TASK predicts that nitrogen substituting for oxygen near the interface of amorphous SiO2 on amorphous InGaZnO4 (a-SiO2 side of interface 1, d = 1.3 Å) (remark: one site in one model; shallow levels aren't counted) has a lowest-formation-energy charge state with the Fermi level at the valence band edge of amorphous InGaZnO4 of 0.00 e and a charge state of lowest formation energy at the conduction band minimum of amorphous InGaZnO4 of -1 e.